First-principles data

Crystal, Symmetry, Method, Remark, Formation energy per atom [eV/atom], expt.
CuPtO3, Cmmm, r2SCAN-L, doubtful: it includes the strain energy of another functional's geometry, -0.67, -
KCaHgSb, "P-43m, No. 215", DFT-HSE06, doubtful: it includes the strain energy of another functional's geometry, -0.68, -
Zn2P2O7 (zinc diphosphate), "P21/c, No. 14", DFT-PBEsol, -, -2.06, "Zn2P2O7 (C2/c): formation enthalpy = -600 kcal/mol (single crystal, 298.15 K)"
Ti3NbC2N2, "R-3m, No. 166", PET-MAD-S 1.6 (machine-learned potential), -, -1.45, -
Co2TiSi2, "I4/mmm, No. 139", LAK, doubtful: it includes the strain energy of another functional's geometry, -0.38, -
K2PdS2, "Cmc21, No. 36", DFT-PBEsol, -, -0.93, -
KLaHf2O6, Fm-3m, DFT-r2SCAN, -, -3.56, -
As2S2Se, "Immm, No. 71", DFT-r2SCAN, -, 0.03, -